| formula | system | theory | remark | result |
|---|---|---|---|---|
| amorphous phase of In-Ga-Zn-O with 4:2:3 cation stoichiometry | In atom (bonded to 5 O at 2.05 to 2.22 Å), pristine structure from quench run 3 | HSE06 on r2SCAN geometries | such values missed their lab check, which had only other elements; a learned potential made the glass | indium-115 quadrupolar coupling C_Q 216 MHz |
| amorphous phase of In-Ga-Zn-O with 10:1:1 cation stoichiometry | In atom (bonded to 5 O; 3.45 Å from the defect) at an O vacancy holding two H (charge 0; as two H on metals; the missing O was bonded to 3 In; nearest metals In at 1.7 Å, In at 2.3 Å, In at 2.3 Å, In at 3.1 Å and In at 3.6 Å) | LAK on r2SCAN geometries | such values missed their lab check, which had only other elements; a learned potential made the glass | indium-115 quadrupolar coupling C_Q -251 MHz |
| amorphous phase of In-Ga-Zn-O with 3:1:1 cation stoichiometry | In atom (bonded to 5 O; to 6 O without the defect; 2.42 Å from the defect) at an O vacancy (charge 0; the missing O was bonded to 2 In and 2 Zn; nearest metals In at 1.8 Å, Zn at 2.0 Å, Zn at 2.1 Å, In at 2.4 Å and Zn at 3.2 Å) | LAK on r2SCAN geometries | such values missed their lab check, which had only other elements; a learned potential made the glass | indium-115 quadrupolar coupling C_Q 291 MHz |
| amorphous In-Ga-Zn oxide (In:Ga:Zn = 4:1:1) | In atom (bonded to 6 O; 3.64 Å from the defect) at an O vacancy holding two H (charge +2; as one H on metal and a hydroxyl; the missing O was bonded to 3 In and 1 Zn; nearest metals Zn at 1.9 Å, In at 2.1 Å, In at 2.2 Å, In at 2.4 Å and In at 3.6 Å) | DFT-r2SCAN | such values missed their lab check, which had only other elements; a learned potential made the glass | indium-115 quadrupolar coupling C_Q 99 MHz; electric-field-gradient (EFG) asymmetry η 0.87 |
| a-In2O3 | In atom (with a share of the trapped electrons; neighbours O at 2.16, 2.20, 2.27 and 2.33 Å; nearest metal In at 2.85 Å; 4.42 Å from the defect) at interstitial H (charge -1; as a hydroxyl; nearest metals In at 2.2 Å, In at 2.4 Å, In at 2.5 Å, In at 3.0 Å and In at 3.4 Å) | LAK on r2SCAN geometries | such values missed their lab check, which had only other elements; a learned potential made the glass; it may ionize in a larger cell; metals trap two of the electrons, and in HSE06 such forms are almost never as stable as charge +1 | indium-115 quadrupolar coupling C_Q -219 MHz; electric-field-gradient (EFG) asymmetry η 0.29 |
| amorphous phase of In-Ga-Zn-O with 2:1:3 cation stoichiometry | In atom (bonded to 5 O; 3.58 Å from the defect) at an O vacancy holding one H (charge +1; as H on metal; the missing O was bonded to 1 In, 2 Ga and 1 Zn; nearest metals Ga at 1.8 Å, Zn at 2.0 Å, Ga at 2.3 Å, In at 2.6 Å and In at 3.3 Å) | HSE06 on r2SCAN geometries | such values missed their lab check, which had only other elements; a learned potential made the glass | indium-115 quadrupolar coupling C_Q 188 MHz |
| amorphous ternary oxide containing indium and zinc in a mole ratio of 5 to 1 | In atom (bonded to 5 O; to 6 O without the defect; 2.45 Å from the defect) at an O vacancy (charge +2; the missing O was bonded to 4 In; nearest metals In at 2.1 Å, In at 2.2 Å, In at 2.4 Å, In at 2.8 Å and In at 3.6 Å) | HSE06 on r2SCAN geometries | such values missed their lab check, which had only other elements; a learned potential made the glass | indium-115 quadrupolar coupling C_Q -228 MHz |
| low-density non-crystalline InGaZnO4 (mass density 5.53 g/cm³) | In atom (with a share of the trapped electrons; neighbours O at 2.11, 2.13 and 2.41 Å; nearest metal Zn at 2.61 Å; 4.38 Å from the defect) at interstitial H (charge -1; as a hydroxyl; nearest metals Zn at 2.5 Å, Zn at 2.5 Å, Zn at 2.7 Å, Zn at 3.2 Å and Zn at 3.6 Å) | LAK on r2SCAN geometries | such values missed their lab check, which had only other elements; a learned potential made the glass; it may ionize in a larger cell; metals trap two of the electrons, and in HSE06 such forms are almost never as stable as charge +1; includes a lasting rearrangement of the glass; the sign means little, as η is near 1 | indium-115 quadrupolar coupling C_Q -414 MHz; electric-field-gradient (EFG) asymmetry η 0.98 |
| amorphous In-Ga-Zn oxide (In:Ga:Zn = 5:1:3) | In atom (bonded to 6 O; 3.91 Å from the defect) at interstitial H (charge +1; as a hydroxyl; nearest metals In at 2.3 Å, In at 2.5 Å, In at 2.6 Å, Ga at 2.6 Å and In at 3.2 Å) | HSE06 on r2SCAN geometries | such values missed their lab check, which had only other elements; a learned potential made the glass | indium-115 quadrupolar coupling C_Q -108 MHz |
| amorphous ternary oxide containing indium and gallium in a mole ratio of 1 to 1 | In atom (with a share of the trapped electrons; neighbours O at 2.09, 2.13, 2.19 and 2.26 Å; nearest metal Ga at 3.01 Å; 1.82 Å from the defect) at an O vacancy (charge 0; the missing O was bonded to 3 In and 1 Ga; nearest metals Ga at 1.8 Å, In at 1.8 Å, In at 2.2 Å, In at 2.5 Å and Ga at 3.3 Å) | HSE06 on r2SCAN geometries | such values missed their lab check, which had only other elements; a learned potential made the glass | indium-115 quadrupolar coupling C_Q 172 MHz; electric-field-gradient (EFG) asymmetry η 0.39 |
| amorphous phase of In-Ga-Zn-O with 2:1:2 cation stoichiometry | In atom (bonded to 6 O at 2.10 to 2.36 Å), pristine structure from quench run 4 | LAK on r2SCAN geometries | such values missed their lab check, which had only other elements; a learned potential made the glass | indium-115 quadrupolar coupling C_Q -212 MHz |
| amorphous phase of In-Ga-Zn-O with 5:1:6 cation stoichiometry | In atom (with a share of the trapped electrons; neighbours O at 2.16, 2.23 and 2.25 Å; nearest metal Zn at 2.83 Å; 2.78 Å from the defect) at interstitial H (charge -1; as a hydroxyl; nearest metals Zn at 2.4 Å, Ga at 2.5 Å, Zn at 2.6 Å, In at 2.8 Å and In at 3.0 Å) | DFT-r2SCAN | such values missed their lab check, which had only other elements; a learned potential made the glass; it may ionize in a larger cell; metals trap two of the electrons, and in HSE06 such forms are almost never as stable as charge +1 | indium-115 quadrupolar coupling C_Q -262 MHz; electric-field-gradient (EFG) asymmetry η 0.76 |
| amorphous ternary oxide containing indium and zinc in a mole ratio of 1 to 1 | In atom (bonded to 5 O; 2.59 Å from the defect) at interstitial H (charge -1; as a hydroxyl; nearest metals Zn at 2.4 Å, Zn at 2.5 Å, In at 2.5 Å, In at 2.6 Å and In at 2.7 Å) | DFT-r2SCAN | such values missed their lab check, which had only other elements; a learned potential made the glass; it may ionize in a larger cell; metals trap two of the electrons, and in HSE06 such forms are almost never as stable as charge +1; includes a lasting rearrangement of the glass | indium-115 quadrupolar coupling C_Q -133 MHz; electric-field-gradient (EFG) asymmetry η 0.89 |
| amorphous In-Zn oxide (In:Zn = 2:1) | In atom (bonded to 5 O at 2.05 to 2.23 Å), defect-free, quenched sample 2 | HSE06 on r2SCAN geometries | such values missed their lab check, which had only other elements; a learned potential made the glass; the sign means little, as η is near 1 | indium-115 quadrupolar coupling C_Q -149 MHz |
| amorphous phase of In-Ga-Zn-O with 2:1:1 cation stoichiometry | In atom (bonded to 5 O at 2.03 to 2.47 Å), pristine structure from quench run 1 | LAK on r2SCAN geometries | such values missed their lab check, which had only other elements; a learned potential made the glass | indium-115 quadrupolar coupling C_Q -312 MHz |
| amorphous ternary oxide containing indium and gallium in a mole ratio of 1 to 5 | In atom (bonded to 5 O; 3.48 Å from the defect) at an O vacancy (charge 0; the missing O was bonded to 1 In and 3 Ga; nearest metals Ga at 1.3 Å, In at 2.2 Å, Ga at 2.4 Å, Ga at 3.0 Å and In at 3.5 Å) | LAK on r2SCAN geometries | such values missed their lab check, which had only other elements; a learned potential made the glass | indium-115 quadrupolar coupling C_Q -188 MHz |
| amorphous In-Ga-Zn oxide (In:Ga:Zn = 3:2:1) | In atom (bonded to 5 O; 3.58 Å from the defect) at an O vacancy holding two H (charge 0; as two H on metals; the missing O was bonded to 2 In, 1 Ga and 1 Zn; nearest metals Zn at 1.9 Å, Ga at 2.1 Å, In at 2.5 Å, In at 3.1 Å and In at 3.6 Å) | HSE06 on r2SCAN geometries | such values missed their lab check, which had only other elements; a learned potential made the glass | indium-115 quadrupolar coupling C_Q 200 MHz |
| amorphous In-Ga oxide (In:Ga = 3:1) | In atom (bonded to 6 O; 2.76 Å from the defect) at interstitial H (charge +1; as a hydroxyl; nearest metals In at 2.8 Å, Ga at 2.9 Å, In at 2.9 Å, In at 3.1 Å and In at 3.1 Å) | HSE06 on r2SCAN geometries | such values missed their lab check, which had only other elements; a learned potential made the glass; includes a lasting rearrangement of the glass | indium-115 quadrupolar coupling C_Q -186 MHz |
| amorphous phase of In-Ga-Zn-O with 1:1:4 cation stoichiometry | In atom (bonded to 5 O at 2.12 to 2.46 Å), pristine structure from quench run 1 | r2SCAN with semicore states | such values missed their lab check, which had only other elements; a learned potential made the glass | indium-115 quadrupolar coupling C_Q -221 MHz |
| amorphous In-Ga-Zn oxide (In:Ga:Zn = 2:2:1) | In atom (bonded to 5 O and 1 H; to 6 O without the defect; 1.98 Å from the defect) at interstitial H (charge -1; as H on metal; nearest metals In at 1.9 Å, In at 2.0 Å, Ga at 2.8 Å, Ga at 3.0 Å and In at 3.3 Å) | HSE06 on r2SCAN geometries | such values missed their lab check, which had only other elements; a learned potential made the glass; usually not the lowest form at this charge | indium-115 quadrupolar coupling C_Q 265 MHz |
| amorphous phase of In-Ga-Zn-O with 2:3:1 cation stoichiometry | In atom (bonded to 6 O; 3.46 Å from the defect) at interstitial H (charge +1; as a hydroxyl; nearest metals Ga at 2.6 Å, In at 2.6 Å, Ga at 2.7 Å, In at 2.8 Å and In at 3.0 Å) | LAK on r2SCAN geometries | such values missed their lab check, which had only other elements; a learned potential made the glass; the sign means little, as η is near 1 | indium-115 quadrupolar coupling C_Q -209 MHz |
| amorphous phase of In-Ga-Zn-O with 1:1:2 cation stoichiometry | In atom (bonded to 6 O; 3.87 Å from the defect) at interstitial H (charge -1; as H on metal; nearest metals Zn at 1.7 Å, In at 1.9 Å, Zn at 3.2 Å, Ga at 3.3 Å and Ga at 3.3 Å) | LAK on r2SCAN geometries | such values missed their lab check, which had only other elements; a learned potential made the glass; usually not the lowest form at this charge | indium-115 quadrupolar coupling C_Q 331 MHz |
| amorphous phase of In-Ga-Zn-O with 3:1:2 cation stoichiometry | In atom (bonded to 6 O; 3.31 Å from the defect) at interstitial H (charge -1; as a hydroxyl; nearest metals Zn at 2.4 Å, Zn at 2.4 Å, Zn at 2.5 Å, In at 2.8 Å and In at 2.9 Å) | LAK on r2SCAN geometries | such values missed their lab check, which had only other elements; a learned potential made the glass; metals trap two of the electrons, and in HSE06 such forms are almost never as stable as charge +1 | indium-115 quadrupolar coupling C_Q 129 MHz |
| amorphous ternary oxide containing indium and zinc in a mole ratio of 1 to 3 | In atom (bonded to 5 O; 3.36 Å from the defect) at an O vacancy holding two H (charge 0; as two H on metals; the missing O was bonded to 1 In and 3 Zn; nearest metals Zn at 1.9 Å, Zn at 2.1 Å, Zn at 2.2 Å, In at 2.3 Å and Zn at 3.0 Å) | HSE06 on r2SCAN geometries | such values missed their lab check, which had only other elements; a learned potential made the glass | indium-115 quadrupolar coupling C_Q 146 MHz |